| Formula | Space group | Case | Theory | Enthalpy of solution of Pd [eV] | Dissolution energy of palladium at saturation [eV] | Pd solute misfit volume ΔV [Å3] |
|---|---|---|---|---|---|---|
| Hf$_{2}$GaN | #194 | Pd as a dilute alloying solute | r²SCAN | -0.33 | 0.71 | 1.3 |